Computed values

- Au3Mg (I4/mmm), +1% uniaxial strain along [001]: HSE06 density of states within about 0.2 eV of the Fermi level 0.247 states/eV per atom, mean Fermi velocity 13.83 10⁵ m/s, energy relative to the unstrained cell 0.280 meV/atom, uniaxial stress, positive in tension 0.464 GPa
- BaSr4Ca4 (I4/mmm, #139): HSE12s calculated band gap 0.0 eV
- Co7Fe (Imm2, #44): PBEsol net magnetic moment 1.7 μB/atom
- iron(II) niobate (FeNb2O6) (P42/mnm, #136): HSE06 net magnetic moment 0.4 μB/atom